Calculated properties

Crystal & Space group & Case & Theory & Remark & Result & expt. \\
\hline
L12 PtNi$_3$ & Pm$\bar{3}$m & (111) surface, film thickness 8.3 Å & GGA-PBE & - & net magnetization 0.64 μB per atom & - \\
ordered AgI$_{0.5}$Br$_{0.5}$ & P4/mmm & - & r²SCAN & - & highest zone-center phonon frequency of the computed cell 120.2 cm⁻¹ & - \\
hafnium oxide (HfO$_2$) & P4$_2$/nmc & (100) surface, film thickness 7.2 Å & GGA-PBE & - & ionization potential 5.87 eV & - \\
ordered PbS$_{0.5}$Te$_{0.5}$ & Pmm2 & - & GGA-PBEsol & - & mean atomic volume 30.4 Å³ per atom & - \\
BaCd$_2$CSe & P3m1 & neutral Se-on-Cd antisite defect (Se$_{Cd}$) (7-fold site), -1% biaxial strain in the (0001) plane of the ordered structure, 30-atom supercell & GGA-PBE & - & maximum atomic displacement in the host lattice 0.943 Å & - \\
SiGe & C2/c & - & r²SCAN & - & a-axis length 9.583 Å; b 6.800 Å; unit-cell parameter c 6.787 Å; density ρ 4.263 g/cm^3; average distance from each atom to its closest neighbor 2.372 Å; lattice angle β of the conventional cell 134.8 ° & - \\
ordered AlTe$_{0.5}$Se$_{0.5}$ & R3m & two-dimensional (2D) nanosheet, N = 2 layers & HSE03 & doubtful & E$_{vac}$ − E$_{CBM}$ 3.55 eV & - \\
FeCoNi & P2/m & (001) surface, film thickness 12.3 Å & SevenNet-l3i5 (machine-learned potential) & - & γ$_{surf}$ 1.24 J m-2 & - \\
TaMo$_2$CrN$_4$ & P$\bar{6}$m2 & neutral Ta monovacancy (V$_{Ta}$), relative to the pure elements, supercell of 32 atoms & LDA & doubtful: it includes the strain energy of another functional's geometry & formation energy E$_f$ 3.73 eV & - \\
A15 trivanadium silicide & - & - & r²SCAN & - & a-axis length 4.678 Å & a = 4.726 Å (Cr3Si type) \\
InGaAlP3 & P3m1 & (11-20) surface, 4.0 Å film & HSE06@PBE & - & E$_{vac}$ − E$_{CBM}$ 3.42 eV & - \\
MnCdPI & P3m1 & - & GGA-PBE & - & net magnetization 0.99 μB per atom & - \\